Computed values

Sr2TiReO6 (P4/nbm) | r2SCAN meta-GGA | volumetric mass density: 6.88 g cm⁻³ | energy relative to the most stable decomposition products: 22 meV per atom | E$_{coh}$: 6.18 eV per atom
MgAl2SiAs4 (Pmn21) | r2SCAN meta-GGA | cell volume per atom: 23.2 Å^3/atom